Computed values

| Compound | Space group | System | Theory | Remark | Ionization energy of the lowest-energy surface (HSE06) [eV] | Electron affinity χ calculated with HSE06 [eV] |
|---|---|---|---|---|---|---|
| Ra2Ba2O(O2)3 | P4/nmm | (001) surface | HSE06, as a correction to r2SCAN | - | 4.33 | 1.25 |
| Cr₂TiO₈ (0001) | P-3m1 | - | HSE06, as a correction to r2SCAN+rVV10 | - | 9.43 | 6.65 |
| NaLaOTe | P4/nmm | (001) surface | HSE06, as a correction to r2SCAN+rVV10 | - | 3.59 | 0.72 |
| CuCdSCl (001) | Pmmn | - | HSE06, as a correction to r2SCAN+rVV10 | the crystal distorts in a learned potential | 6.06 | 4.82 |
| K₂SeS₄ (001) | C2 | - | HSE06, as a correction to r2SCAN+rVV10 | - | 5.52 | 2.94 |
| Cr₃Ti₂WO₁₆ (001) | P2₁/m | - | HSE06, as a correction to r2SCAN+rVV10 | - | 9.57 | 6.69 |
| LaTa₃W₂MoS₁₂ (010) | P2₁/m | - | HSE06, as a correction to r2SCAN+rVV10 | - | 3.06 | 1.72 |
| Hg2(SH)SCl | P21/m | (001) surface | HSE06, as a correction to r2SCAN+rVV10 | - | 6.02 | 4.36 |
| RbScO₂ (0001) | P6₃/mmc | - | HSE06, as a correction to r2SCAN | - | 1.81 | -3.28 |
| KLiO (100) | Cmce | - | HSE06, as a correction to r2SCAN | - | 2.40 | -1.60 |
| FeGeSi₃₀ (010) | P1 | - | HSE06, as a correction to r2SCAN+rVV10 | - | 5.19 | 3.97 |
| InGaSeS₂ (0001) | P-3m1 | - | HSE06, as a correction to r2SCAN+rVV10 | about 1.9 eV more on a face of like energy | 5.72 | 3.68 |
| FeZr3Ru2Te3 | Imm2 | (010) surface | HSE06, as a correction to r2SCAN+rVV10 | - | 3.96 | 2.09 |
| HgZn2(SeH)Se2Cl | P21/m | (001) surface | HSE06, as a correction to r2SCAN+rVV10 | - | 5.91 | 3.91 |
| wurtzite magnesium telluride (10-10) | P6₃mc | - | HSE06, as a correction to r2SCAN | - | 6.43 | 3.12 |
| CaAl₂S₄ (calcium thioaluminate) | R-3m | (0001) surface plane | HSE06, as a correction to r2SCAN+rVV10 | - | 6.02 | 3.36 |